{"formula": "HfZrO4 (hafnium zirconate)", "sg": "Cmmm, #65", "case": "germanium-for-hafnium substitution (Ge_Hf)", "xc": "HSE", "d_min(Ge–O), q = +2 [Å]": 1.80, "Ge displacement from the ideal lattice site, charge state +2 [Å]": 0.33, "d_min(Ge–O), q = 0 [Å]": 1.95, "Ge displacement from the ideal lattice site, charge state 0 [Å]": 0.00, "d_min(Ge–O), q = -2 [Å]": 2.17, "Ge displacement from the ideal lattice site, charge state -2 [Å]": 0.03}
{"formula": "bare, unpassivated (100) TiN", "case": "surface Ti atom (bonded to 5 N, and to O of the adsorbate; 0.5 Å above the adsorbate-free surface's top heavy atom) beside adsorbed atomic O, areal coverage of 0.86 per square nanometer", "xc": "RPBE ΔSCF on r²SCAN+rVV10 geometries", "remark": "its lab check passed, but had no case like this; its calibration, in a metal, may not carry over; a bond of the surface opens", "Ti 2p3/2 binding energy (referenced to the Fermi level, calibrated to one measured line) [eV]": 455.02}
{"formula": "the gas-phase dissociative ionization e⁻ + SbHMe2 → SbMe2 + H⁺ + 2 e⁻", "xc": "PBE0-D3(BJ)//ωB97X-D3(BJ)", "remark": "not checked against measurements", "0 K thermochemical limit for the reaction [eV]": 16.35}
{"formula": "α-Al2O3", "sg": "R-3c", "case": "vacancy of Al, net spin 3 μB at charge +2 and 2 μB at charge +1", "xc": "HSE06 + one-dimensional multiphonon theory", "remark": "the same atoms are lower as another defect; the carrier changes its orbital on the way; such values missed their lab check badly, and real capture can be far faster", "direct multiphonon hole capture cross-section at 300 K, charge state +1 [cm²]": 2.8e-19, "direct multiphonon hole capture cross-section at 150 K, charge state +1 [cm²]": 3e-20, "direct multiphonon hole capture cross-section at 450 K, charge state +1 [cm²]": 8.7e-19, "nonradiative hole capture coefficient at 300 K, direct multiphonon emission, for a centre initially in charge state +1 [cm³/s]": 2.2e-12, "E_a of the hole-capture cross-section σ_p(T) around 300 K (initial charge state q = +1) [eV]": 0.08}
{"formula": "isolated system of one neutral phosphorus atom and one neutral iridium atom", "case": "most stable electronic state found within the spin-unrestricted approach", "xc": "scalar-relativistic Hartree-Fock", "remark": "unlike r2SCAN's", "number of spin-up minus spin-down electrons with the atoms 1.2 Å apart": 2, "number of spin-up minus spin-down electrons with the atoms 1.8 Å apart": 2, "number of spin-up minus spin-down electrons with the atoms 2 Å apart": 4}
{"formula": "amorphous SiO2 with 4.1 OH per nm²", "case": "reaction O-H* + MoCp2H2 → O-MoH(C5H5)2* + H2 (MoCp2H2 = bis(cyclopentadienyl)dihydridomolybdenum) at a full inhibitor layer of (dimethylamino)trimethylsilane (bound by SiMe3(NMe2) + H* → SiC3H9* + C2H7N; 2.8 per nm²), less one molecule per cell,, 1.45 nm² cell, gas at 10 Pa", "xc": "transition-state theory on ωB97M-V//r²SCAN+rVV10", "remark": "not checked against measurements; a spectator ligand has slipped on or left its metal; one patch of a glass that a learned potential made; the slab has a lower form; with estimated vibrations", "log10(r_net / s⁻¹) per site at 150 °C, competing reactions neglected": -23.0, "log10(r_net / s⁻¹) per site at 250 °C, competing reactions neglected": -18.7, "log10(r_net / s⁻¹) per site at 350 °C, competing reactions neglected": -15.7}
{"formula": "gas-phase dissociative ionization e⁻ + YMeCl2 → YCl2⁺ + CH3 + 2 e⁻", "xc": "CCSD(T)//ωB97X-D3(BJ)", "remark": "not checked against measurements", "0 K thermochemical limit for the reaction [eV]": 9.53}
{"formula": "amorphous SiOCN with 11% H (modelled as Si40O40N18C10H14)", "case": "reaction Si-O + HF → Si-F + H-O of one molecule with one Si-O bond, at one 1.66 Å bond picked as typical, with the attacked Si bonded to 2 O, 1 N and 1 C, and the leaving O to 2 Si at an angle of 120° to the bond", "xc": "r²SCAN+rVV10", "remark": "the glass is a bond-switching model", "zero-point shift in the energy of the molecular precursor state at the bond (free gas and empty glass as reference) [eV]": 0.08}